Computed values

Formula  Symmetry  Theory  Bulk modulus B [GPa]
trigonal MgSnN2  P3m1, No. 156  PBE+D3(BJ)  112
hexagonal NaCuHg  P-6m2, No. 187  SevenNet-0 (machine-learned potential)  24